[PBEsol] tetragonal CaMoO₄ (calcium molybdate) in I4₁/amd, (110) surface plane, slab thickness = 5.2 Å: E_surf = 0.5 J/m^2
[HISS+SOC] tetragonal In₄GaP₄As(100) slab in I4̄m2, slab thickness = 6.2 Å (remark: doubtful: it includes the strain energy of another functional's geometry): E_surf = 0.8 J/m^2
[HSE03] monoclinic Mg₃La₄Co₂(110) slab in P2/m, slab thickness = 13.2 Å (remark: doubtful: it includes the strain energy of another functional's geometry): E_surf = 0.8 J/m^2
[r²SCAN] orthorhombic NbCoGe(010) slab in Pnma, slab thickness = 3.7 Å: E_surf = 2.3 J/m^2
[HSE06] orthorhombic HfMoGe(001) slab in Pnma, slab thickness = 12.4 Å (remark: doubtful: it includes the strain energy of another functional's geometry): E_surf = 2.4 J/m^2
[HSE06] rhombohedral Sc₄Ir₂Rh(0001) slab in R3̄m, slab thickness = 21.9 Å (remark: doubtful: it includes the strain energy of another functional's geometry): E_surf = 1.1 J/m^2
[PBEsol] tetragonal BaAg₂BiAs(100) slab in P4/nmm, slab thickness = 7.0 Å: E_surf = 0.7 J/m^2
[HSEsol] orthorhombic CaPtAl(100) slab in Pnma, slab thickness = 7.1 Å (remark: doubtful: it includes the strain energy of another functional's geometry): E_surf = 1.3 J/m^2
[PET-MAD-S 1.6 (machine-learned potential)] orthorhombic Pd₆AuIn₅(001) slab in Immm, slab thickness = 6.8 Å: E_surf = 1.0 J/m^2
[MACE-MPA-0 (machine-learned potential)] rhombohedral CsRhSe₂(112̄0) slab in R3m, slab thickness = 5.8 Å: E_surf = 0.4 J/m^2
[PET-OMat-S (machine-learned potential)] tetragonal Pt₂Cu(001) slab in I4/mmm, slab thickness = 22.3 Å: E_surf = 1.8 J/m^2
[r²SCAN] orthorhombic CrRu₃(100) slab in Imm2, slab thickness = 5.3 Å (remark: doubtful: a missing or small moment may come from starting with too little spin, or none): E_surf = 3.3 J/m^2
[PBEsol] monoclinic CdZn₂O₃(010) slab in Cc, slab thickness = 15.1 Å: E_surf = 0.9 J/m^2
[PBEsol] cubic Ba₂AuP(110) slab in Fm3̄m, slab thickness = 8.3 Å: E_surf = 0.6 J/m^2
[PBEsol] hexagonal MoAs (molybdenum monoarsenide) in P6̄m2, (112̄0) surface plane, slab thickness = 8.3 Å: E_surf = 2.1 J/m^2
[HSE06] orthorhombic Ba₆Au₂Al(100) slab in Fmmm, slab thickness = 5.7 Å (remark: doubtful: it includes the strain energy of another functional's geometry): E_surf = 0.3 J/m^2